formula  space group  functional  shear modulus (Hill average) [GPa]  Young's modulus (Hill average) [GPa]  elastic constant C11 [GPa]  elastic constant C12 [GPa]  elastic constant C13 [GPa]  elastic constant C33 [GPa]
Mg2ScTaO6  R3  MACE-MPA-0 (machine-learned potential)  86.81  220.0  283.6  109.3  94.40  256.1